DFT results

formula & case & theory & result \\
\hline
a 4-atom Pd cluster on hydroxylated α-Al2O3(0001), with 15.3 bridging OH per nm² & lowest heaped or upright form & r2SCAN+rVV10 & minimum Pd–Pd distance within the cluster 2.51 Å; d$_{min}$ to surface H 2.05 Å; overall charge state of the cluster from Bader charge analysis 0.01 e; Hirshfeld-partitioned net spin moment on the supported cluster 2.0 μB; cluster–support adhesion energy, E$_{adh}$ (gas-phase cluster fixed in the adsorbed geometry as reference, positive for binding) 2.31 eV \\
a 3-atom Pd cluster on Ta(110) & lowest flat-lying form & r2SCAN+rVV10 & minimum Pd–Pd distance within the cluster 2.87 Å; d$_{min}$ to surface Ta 2.56 Å; overall charge state of the cluster from Bader charge analysis -2.17 e; Hirshfeld-partitioned net spin moment on the supported cluster 0.0 μB; cluster–support adhesion energy, E$_{adh}$ (gas-phase cluster fixed in the adsorbed geometry as reference, positive for binding) 14.32 eV \\